Calculated properties

amorphous InGaZnO4 (cooled at 270 K/ps), Ga atom (bonded to 4 O at 1.84 to 1.92 Å), defect-free, quenched sample 5 by r²SCAN with semicore states (remark: such values missed their lab check; a learned potential made the glass) → ⁷¹Ga QCC (C_Q) 26.0 MHz